First-principles data

formula	symmetry	functional	remark	result
CrCo2Ni2	#12	HSE06	doubtful: the cell isn't fully relaxed	magnetization M 1.85 Bohr magnetons per atom
Be3CdZn3Te7	#160	r²SCAN+D3(BJ)-ATM	-	electron effective mass 0.18 m0